DFT results

Calculations on an adsorbed layer of NH on Al-terminated Al₃Ta(110) (1.4 nm² cell) with r2SCAN+rVV10//rev-vdW-DF2 (remark: not checked against measurements; the surface itself rearranges) yield a mean formation energy per adsorbate (10.8 per nm², against NH3(g) and H2(g)) of -0.69 eV, a mean formation energy per adsorbate (12.9 per nm², against NH3(g) and H2(g)) of -0.63 eV and a mean formation energy per adsorbate (15.1 per nm², against NH3(g) and H2(g)) of -0.58 eV. With RPBE on r2SCAN geometries, we obtain for Au diffusion via vacancies in tungsten silicide (WSi₂) (#139) (on Si's site, paired with a vacancy of Si) (remark: not checked against measurements; activation energies built on it missed their lab check) a migration barrier (within the (001) plane) of 0.62 eV, a upper bound on the migration barrier (in all three dimensions) of 1.51 eV and a top of the highest hop in which the guest moves (above the lowest guest-vacancy pair) of 0.45 eV. With ωB97M-V/C-PCM//B3LYP-D4, we obtain for H₂O₂-mediated Al–O bond scission in the Al₂O₃ model cluster Al(OH)₂(H₂O)-OAl(OH)₂(H₂O) in water without cleavage of the etchant's O–O bond (3 further explicit waters, etchant at 1 mol/L, a path on which the metal first binds the new group) (remark: this method missed its lab check; includes the metal's uptake of water; the metal may hold too few waters; forms with a further bridge, which can be much lower, were left out) a Gibbs energy of the reactant complex relative to the separated reactants (25 °C) of -8.0 kJ/mol, a Gibbs energy of the first transition state relative to the separated reactants (Al-O forms, 25 °C) of -12.5 kJ/mol, a Gibbs energy of the first intermediate relative to the separated reactants (with the bond whole and a new group other than water on the metal, 25 °C) of -25.9 kJ/mol, a Gibbs energy of the second transition state relative to the separated reactants (H transfer, 25 °C) of 8.1 kJ/mol, a Gibbs energy of the second intermediate relative to the separated reactants (with the bond whole and a new group other than water on the metal, 25 °C) of -3.3 kJ/mol and a Gibbs energy of the third transition state relative to the separated reactants (Al-O breaks, 25 °C) of 43.4 kJ/mol. Calculations on Mo(C₆H₆)₂_ads → Mo(C₆H₆)_ads + C₆H₆_ads on the Mo(110) slab (areal density of preadsorbed C₆H₆ = 1.1 nm⁻²) (1.75 nm² cell) with harmonic transition-state theory on RPBE//rev-vdW-DF2 (remark: the barrier may be too high, as the path starts above the reactants' lowest state; a lower path, on which other bonds change too, may exist; the path may rise further; only an estimate, as no saddle converged; may be too fast, as any rise to the separated fragments isn't counted; the reactant is unbound in this method, so this means little) yield a log10 of the forward rate constant in s⁻¹ (200 °C) of -4.7, a log10 of the forward rate constant in s⁻¹ (300 °C) of -1.8 and a log10 of the forward rate constant in s⁻¹ (400 °C) of 0.2.